Computed values

Formula, Space group, Theory, Remark, Mixing enthalpy with respect to I4̄m2 AuAg₂In and I4̄m2 AuNi₂In [meV per atom]
AuNiAgIn, No. 22, RPA@r²SCAN, doubtful: it includes the strain energy of another functional's geometry, 54.12